Simulation summary

AlGa3As4 [Cm] / PBEsol+D3 / enthalpy of mixing ΔH_mix from the P63mc end members GaAs and AlAs: 2.220 meV/atom